Within r2SCAN+rVV10, the reaction SnCl4(g) + H* → SnCl3* + HCl(g) (exchange with a surface group; the two bonds swap partners) at a surface Si atom on (111)-oriented Si surface capped with H atoms (1.15 nm² supercell) (remark: not checked against measurements; other bonds change too) is found to have an E_rxn (non-interacting reactants to non-interacting products) of -0.21 eV, a ΔE_rxn from separated reactants to products still adsorbed on the surface of -0.47 eV and a ΔE for desorption of the volatile product of 0.26 eV.

the surface reaction CH3N(C)CH3_ads → CH3N(C)CH2_ads + H_ads on single-crystal Co(0001) was studied in rev-vdW-DF2 (remark: not checked against measurements), where its ΔE_rxn (species adsorbed separately) equals 0.46 eV.

Within r2SCAN+rVV10//rev-vdW-DF2, the surface reaction cyclo[CCCH2CH2CCH(O)CH2CH2](ads) → cyclo[CCCH2CH2CH(O)CCHCH2](ads) + H(ads) on Ir(211) (remark: not checked against measurements) is found to have a ΔE_rxn (species adsorbed separately) of -0.65 eV.

Within RPBE//rev-vdW-DF2, the reaction Al(N(CH3)2)* → Al* + N(CH3)2* on Al-terminated γ-TiAl(110) (remark: this method puts whole depositions too far uphill) is found to have a ΔE_rxn (species adsorbed separately) of 0.53 eV.

Within RPBE//rev-vdW-DF2, the surface reaction cyclo[CH(O)CH2CHCHCHCH2CH2CH](ads) → cyclo[CH(O)CH2CHCHCHCHCH2CH](ads) + H(ads) on Cu(111) (remark: not checked against measurements) is found to have a ΔE_rxn (species adsorbed separately) of 0.20 eV.

The reaction [C5H7O2]* + Mo(C6H6)2 → [C5H7O2]Mo(C6H6)* + C6H6 at a full inhibitor layer of acetylacetone (enol) (bound by Hacac → C5H7O2* + ½ H2; 3.3 per nm²), less one molecule per cell, on bare Mo(110) slab (1.54 nm² supercell) was studied in rev-vdW-DF2//r2SCAN+rVV10 (remark: not checked against measurements; a structure isn't fully relaxed; other bonds change too), where its reaction energy to the fully separated products, referenced to the separated reactants equals -1.64 eV.

The reaction O-H* + SiH2(NEt2)2 → O-SiH2(NEt2)* + HNEt2 (first ligand exchange) on hydroxylated monoclinic-phase HfO2 (-111), OH site density 2.3 per nm² terminal plus 2.3 per nm² bridging (1.31 nm² surface cell) was studied in HSE06-D3(BJ)//r2SCAN+rVV10 (remark: not checked against measurements; the by-product is still bonded; the reference surface relaxed to a lower form), where its reaction energy to the adsorbed product state, referenced to the separated reactants, before desorption equals -1.50 eV and its energy cost of desorbing the gaseous product from the surface equals 1.11 eV.

the step Al(acac)I_ads → Al(acac)_ads + I_ads on the Al/Rh-terminated RhAl(110) slab (acac: acetylacetonate) was studied in RPBE//rev-vdW-DF2 (remark: this method puts whole depositions too far uphill; a pose with a barely broken bond is lower), where its ΔE_rxn (species adsorbed separately) equals -0.49 eV.

Within r2SCAN+rVV10//rev-vdW-DF2, the reaction cyclo[CH2CH2CH2CH2CH]* → cyclo[CH2CH2CH2CHCH]* + H* on Sc/Si-terminated ScSi(010) (axes c < a < b) (remark: not checked against measurements; the program warned about an electronic state) is found to have a ΔE_rxn (species adsorbed separately) of 0.41 eV.

The reaction O-[C6H15Si]* + MoCl5 → O-MoCl4* + [C6H15Si]Cl at a full inhibitor layer of butyl(dimethylamino)dimethylsilane (bound by SiMe2(nBu)(NMe2) + H* → SiC6H15* + C2H7N; 2.7 per nm²), less one molecule per cell, on OH-terminated amorphous Al2O3 (7.2 OH nm⁻²) (1.11 nm² supercell) was studied in optB88-vdW//r2SCAN+rVV10 (remark: not checked against measurements; one patch of a glass that a learned potential made; the reference layer relaxed to a lower form; the slab has a lower form), where its energy of the adsorbed products relative to the separated reactants equals -1.41 eV and its reaction energy to the fully separated products, referenced to the separated reactants equals -1.02 eV.

CHOH(a) → CH(a) + OH(a) on the ruthenium (10-15) surface was studied in r2SCAN+rVV10//rev-vdW-DF2 (remark: not checked against measurements), where its ΔE_rxn (species adsorbed separately) equals -1.65 eV.

Within r2SCAN+rVV10//rev-vdW-DF2, RuCl(CO)* → RuCl* + CO* on I-precovered, Al-terminated RuAl(100) (5.6 I/nm²) (surface cell area 1.07 nm²) (remark: this method puts whole depositions too far uphill; the surface itself rearranges) is found to have a ΔE_rxn (species adsorbed separately) of 1.00 eV.

Within PBE0-D3(BJ) on r2SCAN+rVV10 geometries, the reaction Si-Si + HF → Si-F + H-Si of one molecule with one Si-Si bond in glassy SiO_x at x = 1.75 (Si40O70 structural model) (one typical bond, r = 2.32 Å, attacked Si with CN_O = 3 and CN_Si = 1, leaving Si with CN_O = 3 and CN_Si = 1, leaving-atom angles to the bond 104°/114°/115°) (remark: the same calculation in r2SCAN+rVV10 missed its lab check on reaction energies; the glass is a bond-switching model) is found to have an E(product) − E(empty glass) − E(free molecule) of -0.68 eV.

the reaction SiCl3* → SiCl2* + Cl* on Co/Si-terminated CoSi2(110) was studied in RPBE//rev-vdW-DF2 (remark: not checked against measurements), where its ΔE_rxn (species adsorbed separately) equals 0.01 eV.

Within optB88-vdW//rev-vdW-DF2, the decomposition SiH2CH3* → SiHCH3* + H* over MnP-structured RhSi (011), Si termination, axes b < a < c (remark: not checked against measurements) is found to have a ΔE_rxn (species adsorbed separately) of -0.15 eV.

Within r2SCAN+rVV10//rev-vdW-DF2, dissociation of adsorbed CHCC into CCC* and H* on Si-terminated NbSi2(10-12) (remark: not checked against measurements; the surface itself rearranges) is found to have a ΔE_rxn (species adsorbed separately) of 0.16 eV.